Crystal, Symmetry, Functional, Remark, Theoretical E_g [eV]
SrCaIn4O8, R3m, HSE, -, 2.23
triclinic CuFe2V3O12, P-1, HSE, -, 1.89
KBaY(BO3)2, R3m, r²SCAN, -, 4.75
rhombohedral Ba8P3NI4, R-3m, r²SCAN+rVV10, -, 1.28
orthorhombic DyPoBr, Pmmn, HSE, 4f levels left out, 1.40
rhombohedral Mn3Cr(PO4)6, R3, HSE, -, 1.04
orthorhombic C7H6AgNO2, Pna21, HSE, -, 3.69
SrCuZn(PO4)2, P-1, HSE, -, 4.25
hexagonal Hf2CTe, P63/mmc, r²SCAN, -, 0.00
cubic Cs2PdI6, Fm-3m, HSE, -, 0.53
C26H32N2O8, P-1, r²SCAN+rVV10, -, 3.29
monoclinic Ca3Fe5Sn3O16, Pm, HSE, -, 0.00